Calculated properties

r2SCAN gives InGaZnO4 (space group R3m) doped with 1.4×10²¹ cm⁻³ As on 11.1% of the Zn sites (crystal with separate Ga and Zn layers, periodic neutral impurities, cell held at the host r2SCAN lattice, point group 1 at the dopant, SOC neglected) (remark: the same calculation in HSE06 missed its lab check; another form is close in energy, and other methods may prefer it) a rigid-band blue shift of the absorption edge of the undoped host at the same electron density of 1.350 eV, an optical effective mass for the same electron doping modeled by a rigid Fermi-level shift in the undoped host of 0.467 mₑ and an unscreened ħω_p (undoped host, rigid bands, same electron concentration) of 2.01 eV. r2SCAN+rVV10 gives the reaction (O)2AlMe* + H2O → (O)2Al(OH)* + CH4 (co-reactant's ligand exchange; following O-H* + AlMe3 → O-AlMe2* + CH4 and then O-H* + O-AlMe2* → (O)2AlMe* + CH4; the grafted Al is bonded to two O and one OH of the surface) on hydroxylated α-Al2O3(0001), with 15.3 bridging OH per nm² (1.37 nm² cell) a ZPE correction to the activation barrier, relative to the adsorbed state of -0.10 eV, a ΔZPE of the transition state relative to the separated reactants of 0.01 eV, a zero-point energy correction to the adsorption energy before reaction of 0.10 eV and a zero-point vibrational energy (ZPVE) correction to the reaction energy between separated reactants and separated products of 0.04 eV. DD-RSH-CAM gives the Pt_{Ge} defect in hexagonal GeO2 (remark: not converged with the cell's size; spin-orbit coupling matters here, and is left out; less sure for a partly filled d or f shell; the carriers may be the host's own; a charge may not be stable; the host's gap may be too wide) an ε(+4/+2) − E_v of 2.15 eV and an E_c − ε(+4/+2) of 6.23 eV. B3LYP-D4/C-PCM predicts that the second transition state in the aqueous cleavage of the Si-Si bond of SiF3-SiH2BH3⁻ (a cluster model of boron-doped silicon) by OH⁻ (3 further explicit waters, etchant at 1 mol/L, associative path; at this point: Si-Si breaks and H transfer) (remark: continuum solvation is poor at so high a charge) has a d(Si–Si) for the bond to the leaving group of 3.221 Å and an imaginary frequency magnitude of 382 cm-1. rev-vdW-DF2 predicts that an ordered monolayer of the thiol C18H38S (R-SH → RS* + H*, R = octadecyl, H* on a surface anion) on bare tetragonal SrTiO3(001), TiO2-ended (remark: this kind of calculation missed its lab check; at one density or more, protons moved, so the layer isn't quite the equation's product) has a packing density with the lower energy per molecule (3.3 vs. 4.95) of 4.95 molecules/nm². rev-vdW-DF2 gives Ru(hfac)2(CO)2 adsorbed on Ru(0001) precovered with 5.0 O per nm² (1.59 nm² cell, hfac: hexafluoroacetylacetonate) a net atoms-in-molecules (AIM) charge of the adsorbate of -1.30 e, a work function shift upon adsorption of -0.10 eV and a highest adsorbate normal-mode frequency (harmonic approximation) of 3155 cm-1. harmonic transition-state theory on optB88-vdW//rev-vdW-DF2 predicts that the decomposition of surface-bound SiH(CH3)3 to surface-bound Si(CH3)3 and H on Mo(110) with 2.9 coadsorbed (CH3)3CN per nm² (lateral cell area: 1.75 nm²) (remark: the same calculation in rev-vdW-DF2 missed its lab check on clean surfaces' barriers; the saddle is mainly another motion than the bond's breaking; may be too fast, as any rise to the separated fragments isn't counted) has a log10 k_f(200 °C) in s⁻¹ of 4.3, a log10 k_f(300 °C) in s⁻¹ of 5.3 and a log10 k_f(400 °C) in s⁻¹ of 6.1. transition-state theory on r2SCAN+rVV10 with RPBE's prefactor gives an isolated Ni adatom on 2 ML of pseudomorphic Ni on Co(0001) (remark: not checked against measurements; the added element's arrangement is assumed; only a scale, as the barrier is under 3 kT) an adatom hop rate per path along the easy diffusion direction at 250 °C of 1.8e+11 s⁻¹ and an adatom hop rate per path along the easy diffusion direction at 400 °C of 3.1e+11 s⁻¹.